Within r2SCAN+rVV10, the 193Ir Mössbauer spectrum of rhombohedral La8CoIr3 (R-3m, #166) is found to have an Ir Mössbauer isomer shift with respect to iridium metal of 3.53 mm/s.